Simulation summary

At the HSE06 level, a Si vacancy near the SiO2/Si(111) interface (8.0 Å into the Si from interface 1, at a site bonded to 4 Si) (remark: one site in one model; a metastable level; a nearby site is lower; a lower state of another sort isn't counted; this method missed its lab check; includes rebonding) shows a vertical charge transition level above the Si VBM (charge -1 → -2) of 1.36 eV, a Franck-Condon relaxation energy in charge state -2 after the vertical transition from -1 of 0.54 eV, a vertical charge transition level above the Si VBM (charge -2 → -1) of 0.67 eV, a Franck-Condon relaxation energy in charge state -1 after the vertical transition from -2 of 0.16 eV and a mass-weighted atomic displacement on charge capture or emission, ΔQ (-1/-2) of 7.9 amu^½ Å.